Computed values

Formula & System & Functional & Remark & Result \\
\hline
amorphous oxide of Ga and Zn in the atomic ratio 5:1 & O atom (neighbours Ga at 1.86 Å (which has 4 O), Ga at 1.89 Å (3 O), Ga at 2.15 Å (5 O); 3.18 Å from the defect) at an O vacancy holding one H (charge -1; as H on metal; the missing O was bonded to 3 Ga and 1 Zn; nearest metals Ga at 1.6 Å, Ga at 1.7 Å, Ga at 2.3 Å, Zn at 2.6 Å and Ga at 3.4 Å) & HSE06 on r2SCAN geometries & such values missed their lab check; a learned potential made the glass; metals trap two of the electrons & nuclear quadrupole coupling constant C_Q of ¹⁷O 4.21 MHz; EFG asymmetry parameter η 0.84 \\
amorphous InGaZnO$_{4}$ (a-InGaZnO$_{4}$) & O atom (bonded to 1 In, 2 Ga and 1 Zn; 3.33 Å from the defect) at an O vacancy with one H 4.2 Å away (charge -1; as H on metal; the missing O was bonded to 2 In, 1 Ga and 1 Zn; the metals nearest to the vacant site are In at 1.6 Å, In at 2.0 Å, Zn at 2.2 Å, Ga at 3.3 Å and Ga at 3.4 Å) & LAK on r2SCAN geometries & such values missed their lab check; a learned potential made the glass; metals trap two of the electrons, and in HSE06 such forms are almost never as stable as charge +1 & nuclear quadrupole coupling constant C_Q of ¹⁷O 3.02 MHz \\
amorphous oxide of In and Zn in the atomic ratio 1:1 & O atom (neighbours Zn at 1.94 Å (which has 4 O), Zn at 2.02 Å (4 O), In at 2.17 Å (6 O), In at 2.47 Å (4 O); 3.9 Å from the defect) at an O vacancy holding one H (charge -1; as H on metal; the missing O was bonded to 1 In and 2 Zn; nearest metals Zn at 1.7 Å, In at 1.9 Å, Zn at 2.0 Å, Zn at 3.1 Å and Zn at 3.4 Å) & HSE06 on r2SCAN geometries & such values missed their lab check; a learned potential made the glass; it may ionize in a larger cell; metals trap two of the electrons, and in HSE06 such forms are almost never as stable as charge +1 & nuclear quadrupole coupling constant C_Q of ¹⁷O -2.68 MHz; EFG asymmetry parameter η 0.58 \\
amorphous oxide of In and Ga in the atomic ratio 1:2 & O atom (bonded to 1 In and 2 Ga; 3.33 Å from the defect) at an O vacancy holding one H (charge +1; as H on metal; the missing O was bonded to 1 In and 2 Ga; nearest metals Ga at 1.9 Å, In at 2.3 Å, Ga at 2.5 Å, Ga at 2.8 Å and Ga at 3.5 Å) & HSE06 on r2SCAN geometries & such values missed their lab check; a learned potential made the glass; the sign means little, as η is near 1 & nuclear quadrupole coupling constant C_Q of ¹⁷O 2.09 MHz \\
amorphous Ga-Zn oxide (Ga:Zn = 1:2) & O atom (bonded to 1 Ga and 3 Zn; 3.46 Å from the defect) (the lower in coupling of 2 such) at an O vacancy holding two H (charge +2; as one H on metal and a hydroxyl; the missing O was bonded to 2 Ga and 1 Zn; nearest metals Ga at 1.9 Å, Ga at 1.9 Å, Ga at 2.9 Å, Zn at 3.0 Å and Zn at 3.3 Å) & HSE06 on r2SCAN geometries & such values missed their lab check; a learned potential made the glass & nuclear quadrupole coupling constant C_Q of ¹⁷O -3.39 MHz \\
amorphous 1:4:1 indium-gallium-zinc oxide & O atom (bonded to 1 In, 2 Ga and 1 Zn; 3.16 Å from the defect) at an O vacancy (charge 0; the missing O was bonded to 3 In and 1 Ga; nearest metals Ga at 1.6 Å, In at 1.8 Å, In at 2.6 Å, In at 2.7 Å and Ga at 3.2 Å) & HSE06 on r2SCAN geometries & such values missed their lab check; a learned potential made the glass & nuclear quadrupole coupling constant C_Q of ¹⁷O 3.72 MHz \\
amorphous 2:3:1 indium-gallium-zinc oxide & O atom (bonded to 2 In and 1 Ga; 3.38 Å from the defect) at an O vacancy (charge +2; the missing O was bonded to 3 In and 1 Ga; nearest metals In at 2.4 Å, In at 2.4 Å, In at 2.5 Å, Ga at 2.6 Å and Ga at 2.6 Å) & LAK on r2SCAN geometries & such values missed their lab check; a learned potential made the glass; includes a lasting rearrangement of the glass & nuclear quadrupole coupling constant C_Q of ¹⁷O 5.21 MHz \\
amorphous 3:2:1 indium-gallium-zinc oxide & O atom (bonded to 2 In and 2 Ga at 2.10 to 2.32 Å), quenched structure 5, no defects & LAK on r2SCAN geometries & such values missed their lab check; a learned potential made the glass & nuclear quadrupole coupling constant C_Q of ¹⁷O 2.17 MHz \\
amorphous oxide of In and Ga in the atomic ratio 2:1 & O atom (bonded to 2 In and 2 Ga; 3.57 Å from the defect) at an O vacancy holding one H (charge +1; as H on metal; the missing O was bonded to 2 In and 2 Ga; nearest metals Ga at 2.0 Å, In at 2.0 Å, In at 2.2 Å, Ga at 2.5 Å and Ga at 3.7 Å) & LAK on r2SCAN geometries & such values missed their lab check; a learned potential made the glass; the sign means little, as η is near 1 & nuclear quadrupole coupling constant C_Q of ¹⁷O 3.72 MHz \\
amorphous 4:1:1 indium-gallium-zinc oxide & O atom (bonded to 3 In and 1 Zn; 3.58 Å from the defect) at interstitial H (charge +1; as a hydroxyl; nearest metals In at 2.5 Å, In at 2.6 Å, In at 2.6 Å, In at 2.7 Å and Ga at 2.8 Å) & HSE06 on r2SCAN geometries & such values missed their lab check; a learned potential made the glass & nuclear quadrupole coupling constant C_Q of ¹⁷O -1.92 MHz \\
amorphous oxide of Ga and Zn in the atomic ratio 1:5 & O atom (bonded to 4 Zn at 1.93 to 2.04 Å), quenched structure 7, no defects & r2SCAN with semicore states & such values missed their lab check; a learned potential made the glass & nuclear quadrupole coupling constant C_Q of ¹⁷O 2.47 MHz \\
amorphous oxide of In and Zn in the atomic ratio 1:2 & O atom (bonded to 1 In and 3 Zn; 3.04 Å from the defect) at an O vacancy (charge +2; the missing O was bonded to 1 In and 3 Zn; nearest metals Zn at 2.5 Å, In at 2.8 Å, Zn at 2.9 Å, Zn at 3.0 Å and Zn at 3.1 Å) & LAK on r2SCAN geometries & such values missed their lab check; a learned potential made the glass & nuclear quadrupole coupling constant C_Q of ¹⁷O 2.03 MHz \\
amorphous oxide of In and Zn in the atomic ratio 2:1 & O atom (bonded to 2 In and 2 Zn; 2.60 Å from the defect) at an O vacancy with one H 2.7 Å away (charge -1; as H on metal; the missing O was bonded to 3 In and 1 Zn; the metals nearest to the vacant site are In at 1.5 Å, In at 2.1 Å, Zn at 2.2 Å, In at 2.4 Å and In at 3.7 Å) & LAK on r2SCAN geometries & such values missed their lab check; a learned potential made the glass; it may ionize in a larger cell; metals trap two of the electrons, and in HSE06 such forms are almost never as stable as charge +1 & nuclear quadrupole coupling constant C_Q of ¹⁷O 1.63 MHz \\
amorphous oxide of In and Ga in the atomic ratio 1:5 & O atom (of a hydroxyl; neighbours Ga at 1.89 Å (which has 4 O), Ga at 2.03 Å (6 O); H at 0.974 Å; 0.97 Å from the defect) at interstitial H (charge +1; as a hydroxyl; nearest metals Ga at 2.3 Å, Ga at 2.5 Å, Ga at 2.5 Å, Ga at 2.7 Å and Ga at 3.2 Å) & DFT (r2SCAN) & such values missed their lab check; a learned potential made the glass; the sign means little, as η is near 1 & nuclear quadrupole coupling constant C_Q of ¹⁷O 6.96 MHz; EFG asymmetry parameter η 0.81 \\
amorphous 4:2:3 indium-gallium-zinc oxide & O atom (bonded to 4 Zn; 3.64 Å from the defect) at an O vacancy holding one H (charge -1; as H on metal; the missing O was bonded to 1 In, 1 Ga and 2 Zn; nearest metals Ga at 1.7 Å, Zn at 1.9 Å, Zn at 1.9 Å, In at 2.6 Å and Ga at 3.2 Å) & DFT (r2SCAN) & such values missed their lab check; a learned potential made the glass; metals trap two of the electrons, and in HSE06 such forms are almost never as stable as charge +1 & nuclear quadrupole coupling constant C_Q of ¹⁷O -1.30 MHz; EFG asymmetry parameter η 0.60 \\
amorphous 1:3:6 indium-gallium-zinc oxide & O atom (bonded to 1 Ga and 2 Zn; to 1 Ga and 3 Zn without the defect; 1.94 Å from the defect) at interstitial H (charge +1; as a hydroxyl; nearest metals Ga at 2.4 Å, Zn at 2.6 Å, Zn at 2.6 Å, Ga at 2.8 Å and Zn at 3.1 Å) & DFT (r2SCAN) & such values missed their lab check; a learned potential made the glass & nuclear quadrupole coupling constant C_Q of ¹⁷O 4.75 MHz; EFG asymmetry parameter η 0.47 \\